Calculated properties

Q: What does N12 give for Ca3WN3 (P63/m) (remark: doubtful: it includes the strain energy of another functional's geometry)?
A: The heat of formation is -0.68 eV/atom.

Task: estimate the r²SCAN+SOC result for the (110) surface of Ag4CuZn5 (P4/mmm) (6.3 Å film) (remark: doubtful: it includes the strain energy of another functional's geometry).
Answer: specific surface energy 1.11 J/m²

Task: estimate the HSE12s result for P-site Mn (MnP) in AgCu2PS4 (No. 31) (substitution level 1/4).
Answer: calculated widest band gap in the vicinity of the Fermi level 1.840 eV, calculated energy gap between occupied and unoccupied states 0.327 eV, total spin moment per cell 2 Bohr magnetons and maximum atom-resolved spin moment 4.061 Bohr magnetons

Q: What does MACE-MPA-0+D3(BJ) (machine-learned potential) give for RbKCuAuCl2Br4 (No. 119)?
A: The average volume per atom is 29.6 Å^3/atom.

Task: estimate the DFT (PBEsol) result for the (110) TiIrCoSi surface (No. 216) (6.3 Å slab) (remark: not the ground state).
Answer: specific surface energy 1.80 J/m²

Task: estimate the DFT (r2SCAN) result for GaAlN2 (No. 8).
Answer: lattice parameter a 11.55 angstrom, lattice constant b 3.147 angstrom, c lattice constant 5.445 angstrom and lattice parameter β (conventional cell) 118.1 degrees

Q: What does DFT (r2SCAN) give for Zr2InAl (No. 139)?
A: The average volume per atom is 20.6 Å^3/atom.

Q: What does hybrid DFT (HSE06) give for a neutral missing O atom (VO) (next to 2 Ta and 1 Ti) in MgTiTa2O8 (No. 5) (simulation box of 48 atoms)?
A: The calculated widest band gap in the vicinity of the Fermi level is 2.830 eV and the calculated energy gap between occupied and unoccupied states is 1.583 eV.

Q: What does DFT (PBEsol) give for neutral antisite Ga on the Si sublattice (GaSi) (5-fold site) in La2Ir4GaSi3 (No. 115) (30-atom cell, chemical potentials of the pure elements)?
A: The formation enthalpy is 0.97 eV.

Task: estimate the PET-MAD-S 1.6 (machine-learned potential) result for the (100) Ti2Ag surface (No. 139) (4.4 Å slab).
Answer: specific surface energy 2.04 J/m²

Q: What does PET-MAD-S 1.6 (machine-learned potential) give for the (100) W3Al8 surface (No. 12) (4.5 Å slab)?
A: The specific surface energy is 2.14 J/m².

Task: estimate the WC result for Al-site Pb (PbAl) in AgAlGeO4 (No. 82) (substitution level 1/5).
Answer: total spin moment per cell 0.926 Bohr magnetons and maximum atom-resolved spin moment 0.172 Bohr magnetons

Q: What does B3LYP give for GeS2 (No. 137)?
A: The calculated widest band gap in the vicinity of the Fermi level is 2.686 eV and the calculated energy gap between occupied and unoccupied states is 2.686 eV.
Experiment gives GeS2 (phase not stated) a band gap of 3.4 eV.

Task: estimate the DFT (r2SCAN) result for the (010) CsVSSe2 surface (No. 2) (13.1 Å slab).
Answer: nearest-neighbor distance averaged over all atoms 2.536 angstrom, slab thickness d between the centres of the outermost atoms 12.17 angstrom and shortest interatomic distance 2.196 angstrom

Task: estimate the DFT (PBEsol) result for WSiC2 (R3m).
Answer: c13 125.8 GPa, c33 463.1 GPa, c44 80.03 GPa, isotropic Poisson ratio (VRH) 0.289, aggregate compressional wave velocity VP 6.746 km s⁻¹ and transverse sound velocity vt of the polycrystalline aggregate 3.676 km s⁻¹

Q: What does hybrid DFT (HSE06) give for NaNiF3 (No. 63) (remark: not the ground state)?
A: The calculated widest band gap in the vicinity of the Fermi level is 6.071 eV, the calculated energy gap between occupied and unoccupied states is 6.071 eV and the maximum atom-resolved spin moment is 1.787 Bohr magnetons.
When NaNiF3 (orthorhombic, Pnma) is measured, the ordered moment is 2 μB (for Ni, 4.2 K).

Q: What does r²SCAN+SOC give for TiMoC (No. 109)?
A: The heat of formation is -0.47 eV/atom.

Q: What does DFT-LDA give for NbSi15N16O8 (No. 1)?
A: The maximum atom-resolved spin moment is 0.744 Bohr magnetons.

Task: estimate the DFT (PBEsol) result for Ti-site Hf (HfTi) in TiAu2 (No. 139) (substitution level 1/9).
Answer: D(E) averaged from about 0.4 eV below to about 0.4 eV above EF 0.651 states/eV per atom, DOS spin polarization near EF 21.38 %, total spin moment per cell 2.667 Bohr magnetons and maximum atom-resolved spin moment 0.325 Bohr magnetons

Q: What does DFT (r2SCAN) give for the (110) PdPt3Ge2 surface (No. 26) (9.9 Å slab)?
A: The nearest-neighbor distance averaged over all atoms is 2.438 angstrom, the slab thickness d between the centres of the outermost atoms is 8.829 angstrom and the shortest interatomic distance is 2.358 angstrom.

Q: What does DFT (PBEsol) give for a neutral missing Al atom (VAl) in PdAl4Si (No. 141) (48-atom cell, chemical potentials of the pure elements)?
A: The formation enthalpy is 1.21 eV.

Q: What does DFT (PBEsol) give for the (11-20) RbSmSe2 surface (No. 166) (4.3 Å slab)?
A: The workfunction is 4.42 eV.

Task: estimate the rev-vdW-DF2 result for Ba2SrSTeSe (No. 6) (remark: doubtful: it includes the strain energy of another functional's geometry).
Answer: mixing energy relative to Ba3STeSe and Sr3STeSe in the P2/m structure 8.173 meV per atom

Q: What does PET-OMat-S (machine-learned potential) give for Au9Cu (No. 10) (remark: doubtful)?
A: The bulk modulus B is 136 GPa.

Q: What does DFT (r2SCAN) give for a neutral Y vacancy (next to 3 Bi and 3 Te) in Y8SiBi3Te4 (R-3m) (32-atom cell, from the pure elements)?
A: The formation enthalpy is 1.63 eV.

Task: estimate the r²SCAN+SOC result for the (010) Hg2Zn2S3Se surface (No. 8) (4.0 Å slab) (remark: doubtful: it includes the strain energy of another functional's geometry).
Answer: specific surface energy 0.25 J/m²

Task: estimate the hybrid DFT (HSE06) result for the (001) surface of Co2SnGe (P21/c) (5.4 Å film).
Answer: net spin moment 0.88 μB/atom

Q: What does DFT (r2SCAN) give for the (110) surface of HfMnIr2 (Fm-3m) (8.9 Å film)?
A: The net spin moment is 1.12 μB/atom.

Task: estimate the hybrid DFT (HSE06) result for neutral antisite Ti on the Nb sublattice (TiNb) in Ba3Nb2TiO9 (No. 164) (30-atom cell, chemical potentials of the pure elements) (remark: doubtful: it includes the strain energy of another functional's geometry).
Answer: formation enthalpy -1.60 eV

Q: What does DFT-LDA give for In-site Pb (PbIn) in InAlSb2 (No. 160) (in-plane biaxial strain of -1%, (0001) orientation (pseudocubic {111}), 1-in-7 substitution) (remark: doubtful)?
A: The energy of substitution is 0.76 eV.

Task: estimate the MS1 result for Pt3Sn4 (No. 166).
Answer: D(E) averaged from about 0.4 eV below to about 0.4 eV above EF 0.323 states/eV per atom

Q: What does DFT (PBEsol) give for In5N4P (No. 160)?
A: The calculated band-gap energy is 0.00 eV.